DFT results

At the a mean-field microkinetic model on r²SCAN+rVV10//rev-vdW-DF2 (worse than guessing on published processes) level, thermally activated ALD of ruthenium on Ru(0001) using Ru(η6-C6H5Et)(η4-1,3-C6H8)/O2 cycles (doses: 10 Pa for 2 s then 100 Pa for 10 s, with 5 s purges, PhEt: ethylbenzene, chd: 1,3-cyclohexadiene) (remark: this model missed its lab check; the model has no sink for the precursor's carbon, so any that stays limits growth; no sign that the precursor is stable) shows an upper edge of the ALD window within the scanned range of 50 to 400 °C of 400 °C.